Calculated properties

According to PBEsol+DMFT, AuMoZr<sub>2</sub> (Fm-3m) has a largest lasting moment of a d shell in the paramagnet of 0.086 μB, a largest instantaneous moment of a d shell of 1.692 μB and a mass enhancement of the quasiparticles of 1.030.
According to PBEsol+DMFT, MnPdNi2 (P4/mmm) has a largest lasting moment of a d shell in the paramagnet of 3.746 μB and a largest instantaneous moment of a d shell of 3.867 μB.
At the PBEsol+DMFT level, AgPdY<sub>2</sub> (P4/mmm) shows a largest lasting moment of a d shell in the paramagnet of 0.024 μB, a largest instantaneous moment of a d shell of 0.755 μB and a mass enhancement of the quasiparticles of 1.004.
At the PBEsol+DMFT level, CoPt3Al4 (R3) shows a largest lasting moment of a d shell in the paramagnet of 0.530 μB, a largest instantaneous moment of a d shell of 1.414 μB and a mass enhancement of the quasiparticles of 1.483.
At the PBEsol+DMFT level, Co<sub>2</sub>TaMg (P4/mmm) shows a largest lasting moment of a d shell in the paramagnet of 0.339 μB, a largest instantaneous moment of a d shell of 1.431 μB and a mass enhancement of the quasiparticles of 1.613.
According to PBEsol+DMFT, RuNaO<sub>3</sub> (P2<sub>1</sub>/m) has a largest lasting moment of a d shell in the paramagnet of 0.724 μB, a largest instantaneous moment of a d shell of 1.724 μB and a mass enhancement of the quasiparticles of 1.741.
According to PBEsol+DMFT, CrBa<sub>2</sub>TeO<sub>6</sub> (Fm-3m) has a largest lasting moment of a d shell in the paramagnet of 3.308 μB and a largest instantaneous moment of a d shell of 3.458 μB.
According to PBEsol+DMFT, Co<sub>2</sub>SrAs<sub>2</sub> (I4/mmm) has a largest lasting moment of a d shell in the paramagnet of 0.367 μB, a largest instantaneous moment of a d shell of 1.438 μB and a mass enhancement of the quasiparticles of 1.577.